First-principles data

We ran ωB97M-V//ωB97X-D3(BJ) on the reactant complex of the gas-phase ligand exchange BHBr2 + BH3 → BH2Br + BH2Br (2S+1 = 1) (remark: not checked against measurements) and found that its enthalpy at 298 K relative to the separated reactants is -101.2 kJ/mol.
When the reactant complex of the gas-phase ligand exchange NiCl2 + Si(CH3)3(N(CH3)2) → Ni(N(CH3)2)Cl + SiCl(CH3)3 (multiplicity = 3) is calculated with PBE0-D3(BJ)//ωB97X-D3(BJ) (remark: not checked against measurements), the enthalpy at 298 K relative to the separated reactants is -132.3 kJ/mol.